crystal, theory, remark, result
"beryllium-doped GaAs with a dopant concentration of 10^19.5 cm⁻³, grown at 480 °C and anion share 0.4", VASP (PBEsol), -, log10 of the hole concentration in cm⁻³ 19.50; log₁₀ of the solute saturation concentration in cm⁻³ 20.19; μ − μ_sat -0.251 eV
"WS2:Nb (5% MoS2, [Nb] = 10^20.6 cm⁻³, growth temperature 900 °C, anion share 1)", VASP (PBEsol with hybrid band edges), -, log10 of the hole concentration in cm⁻³ 20.60; μ − μ_sat 0.231 eV
"sodium-doped SnSe with a dopant concentration of 10^17.5 cm⁻³, grown at 400 °C and anion share 1", VASP (PBEsol with hybrid band edges), -, log10 of the hole concentration in cm⁻³ 18.58; log₁₀ of the concentration of compensating charges in cm⁻³ 12.62; μ − μ_sat -0.473 eV
"germanium–silicon containing 50% silicon and 10^20 boron atoms/cm³, annealed at 400 °C following growth at 900 °C in a hydrogen ambient of 10^−2.5 bar", our DFT code (r²SCAN), -, log10 of the hole concentration in cm⁻³ 20.00; μ − μ_sat 0.245 eV
"InSe:Cd (20% GaSe, [Cd] = 10^17.6 cm⁻³, growth temperature 650 °C, anion share 0.72)", VASP (PBEsol with hybrid band edges), an upper limit, log10 of the hole concentration in cm⁻³ 0.0000
10^20.45 cm⁻³ Ga-doped Ge after growth at 700 °C in 10^−4 bar of hydrogen followed by an anneal at 600 °C, "HSE (25% exact exchange in Si, 33% in Ge) defect energies in mass action", -, log10 of the hole concentration in cm⁻³ 20.45
"WS2:Nb (40% MoS2, [Nb] = 10^20.52 cm⁻³, growth temperature 1100 °C, anion share 0.8)", VASP (PBEsol), -, log10 of the hole concentration in cm⁻³ 20.52; log₁₀ of the solute saturation concentration in cm⁻³ 20.94; μ − μ_sat -0.320 eV
silicon grown at 1200 °C under a hydrogen partial pressure of 10^−3 bar with gallium and tin concentrations of 10^17.5 and 10^20 cm⁻³ respectively, VASP (PBEsol with hybrid band edges), -, log10 of the hole concentration in cm⁻³ 17.44; acceptor binding energy 0.0431 eV
"zinc-doped GaSb with a dopant concentration of 10^19 cm⁻³, grown at 700 °C and anion share 0", VASP (PBEsol with hybrid band edges), -, log10 of the hole concentration in cm⁻³ 19.23; acceptor binding energy 0.0107 eV; μ − μ_sat -0.449 eV
"SnS doped to 10^20.4 cm⁻³ with thallium, grown at 700 °C in 10^−2.5 bar of hydrogen with the anion chemical potential a fraction 1 of the way from the anion-poor to the anion-rich limit, and subsequently annealed at 275 °C", HSE (33% exact exchange) defect energies in mass action, "hydrogen from H2 or its compound with the anion, whichever gives it the lower chemical potential", log10 of the hole concentration in cm⁻³ 20.38; log₁₀ of the concentration of compensating charges in cm⁻³ 18.7; μ − μ_sat 0.102 eV
"lithium-doped CuI with a dopant concentration of 10^16.5 cm⁻³, grown at 350 °C and anion share 0.75", VASP (PBEsol with hybrid band edges), -, log10 of the hole concentration in cm⁻³ 19.14; acceptor binding energy 0.150 eV
"ZnTe doped to 10^19.6 cm⁻³ with phosphorus, grown at 1000 °C in 10^0 bar of hydrogen with the anion chemical potential a fraction 0.1 of the way from the anion-poor to the anion-rich limit, and subsequently annealed at 400 °C", VASP (PBEsol with hybrid band edges), -, log10 of the hole concentration in cm⁻³ 19.50; log₁₀ of the concentration of compensating charges in cm⁻³ 18.89; log₁₀ of the solute saturation concentration in cm⁻³ 19.51; μ − μ_sat 0.0423 eV
"niobium-doped WS2 with a dopant concentration of 10^20.7 cm⁻³, grown at 1100 °C and anion share 0.9", our DFT code (r²SCAN), -, log10 of the hole concentration in cm⁻³ 20.70; acceptor binding energy 0.110 eV; μ − μ_sat -0.132 eV
"GaSb:Be (10% GaAs, [Be] = 10^19.3 cm⁻³, growth temperature 480 °C, anion share 0.7)", our DFT code (r²SCAN), -, log10 of the hole concentration in cm⁻³ 19.30; acceptor binding energy 0.0110 eV; μ − μ_sat -0.423 eV
"CuGaO2 with 10^16.6 magnesium dopant atoms per cubic centimetre, synthesized at 1100 °C with the anion share set to 1 and the copper share to 1", our DFT code (r²SCAN), -, log10 of the hole concentration in cm⁻³ 20.16; acceptor binding energy 0.452 eV; log₁₀ of the concentration of compensating charges in cm⁻³ 16.17
gallium-doped silicon grown at 1200 °C with a dopant concentration of 10^19.7 cm⁻³, "HSE (25% exact exchange in Si, 33% in Ge) defect energies in mass action", -, log10 of the hole concentration in cm⁻³ 19.70; μ − μ_sat -0.201 eV
"BAs doped to 10^19.2 cm⁻³ with beryllium, grown at 825 °C in 10^−3.5 bar of hydrogen with the anion chemical potential a fraction 1 of the way from the anion-poor to the anion-rich limit, and subsequently annealed at 575 °C", HSE06 (33% exact exchange in cubic BN) defect energies in mass action, -, log10 of the hole concentration in cm⁻³ 19.20; μ − μ_sat 0.197 eV
silicon grown at 400 °C under a hydrogen partial pressure of 10^−3.5 bar with aluminum and antimony concentrations of 10^18.61 and 10^18.6 cm⁻³ respectively, VASP (PBEsol with hybrid band edges), -, log10 of the hole concentration in cm⁻³ 16.88; acceptor binding energy 0.0327 eV; log₁₀ of the solute saturation concentration in cm⁻³ 13.93; μ − μ_sat 0.305 eV
"SnO, doped with 10^19.05 cm⁻³ Na, grown at 545 °C with anion share 1", HSE (33% exact exchange) defect energies in mass action, -, log10 of the hole concentration in cm⁻³ 18.91; log₁₀ of the concentration of compensating charges in cm⁻³ 13.89; μ − μ_sat -0.0831 eV
"GaSe:Cd (50% InSe, [Cd] = 10^16.3 cm⁻³, growth temperature 575 °C, anion share 1)", our DFT code (r²SCAN), -, log10 of the hole concentration in cm⁻³ 16.26; acceptor binding energy 0.0915 eV; log₁₀ of the concentration of compensating charges in cm⁻³ 12.34; μ − μ_sat -0.142 eV
10^19.88 cm⁻³ B-doped Si after growth at 900 °C in 10^−2.5 bar of hydrogen followed by an anneal at 400 °C, our DFT code (r²SCAN), -, log10 of the hole concentration in cm⁻³ 19.88; μ − μ_sat 0.105 eV
"phosphorus-doped CdTe with a dopant concentration of 10^17.3 cm⁻³, grown at 600 °C and anion share 0.1", our DFT code (r²SCAN), -, log10 of the hole concentration in cm⁻³ 17.24; acceptor binding energy 0.0498 eV; log₁₀ of the concentration of compensating charges in cm⁻³ 13.46; μ − μ_sat -0.684 eV
"zinc-doped GaAs with a dopant concentration of 10^16.3 cm⁻³, grown at 850 °C and anion share 0.35", VASP (PBEsol), -, log10 of the hole concentration in cm⁻³ 16.63; log₁₀ of the concentration of compensating charges in cm⁻³ 12.72; log₁₀ of the solute saturation concentration in cm⁻³ 20.54; μ − μ_sat -1.42 eV
"Ge, doped with 10^20.11 cm⁻³ In, grown at 600 °C", VASP (PBEsol with hybrid band edges), -, log10 of the hole concentration in cm⁻³ 20.11
"GaP, doped with 10^17.7 cm⁻³ Be, grown at 700 °C with anion share 0.45 and 10^−2 bar of hydrogen, annealed at 500 °C", VASP (PBEsol with hybrid band edges), -, log10 of the hole concentration in cm⁻³ 17.64; acceptor binding energy 0.0392 eV; μ − μ_sat -0.441 eV
"zinc-doped GaAs containing 30 mol% AlAs, with a dopant concentration of 10^19.4 cm⁻³, after growth in 10^−1 bar of hydrogen at 850 °C and anion share 0.6 followed by annealing at 400 °C", our DFT code (r²SCAN), -, log10 of the hole concentration in cm⁻³ 19.40; log₁₀ of the concentration of compensating charges in cm⁻³ 13.87; log₁₀ of the solute saturation concentration in cm⁻³ 20.51; μ − μ_sat -0.551 eV
4H-SiC crystal grown at 1600 °C (anion share 1) with Al incorporated at 10^17.8 cm⁻³, VASP (PBEsol), -, log10 of the hole concentration in cm⁻³ 17.31; log₁₀ of the concentration of compensating charges in cm⁻³ 12.22; μ − μ_sat -1.31 eV
"aluminum-doped 4H-SiC with a doping concentration of 10^18.9 cm⁻³, annealed at 1200 °C after growth at 2200 °C, an anion share of 1 and a hydrogen pressure of 10^−1 bar", our DFT code (r²SCAN), "hydrogen from H2 or its compound with the anion, whichever gives it the lower chemical potential", log10 of the hole concentration in cm⁻³ 18.16; log₁₀ of the solute saturation concentration in cm⁻³ 20.65; μ − μ_sat -1.51 eV
"MgTe:Li (48% ZnTe, [Li] = 10^17.65 cm⁻³, growth temperature 600 °C, anion share 1)", HSE (33% exact exchange) defect energies in mass action, -, log10 of the hole concentration in cm⁻³ 16.74; log₁₀ of the concentration of compensating charges in cm⁻³ 17.14
"magnesium-doped GaAs with a dopant concentration of 10^18 cm⁻³, grown at 1000 °C and anion share 0.25", VASP (PBEsol with hybrid band edges), -, log10 of the hole concentration in cm⁻³ 17.96; acceptor binding energy 0.0203 eV; log₁₀ of the solute saturation concentration in cm⁻³ 19.10; μ − μ_sat -0.542 eV
"niobium-doped WS2 containing 30 mol% WSe2, with a dopant concentration of 10^20.7 cm⁻³, after growth in 10^0 bar of hydrogen at 1100 °C and anion share 0.8", VASP (PBEsol with hybrid band edges), "hydrogen from H2 or its compound with the anion, whichever gives it the lower chemical potential", log10 of the hole concentration in cm⁻³ 20.70; acceptor binding energy 0.172 eV; log₁₀ of the solute saturation concentration in cm⁻³ 20.60; μ − μ_sat 0.0679 eV
solid solution of 10% Ge in Si grown at 425 °C and containing 10^19.45 B dopant atoms per cm³, VASP (PBEsol with hybrid band edges), -, log10 of the hole concentration in cm⁻³ 19.45; acceptor binding energy 0.0254 eV; μ − μ_sat 0.564 eV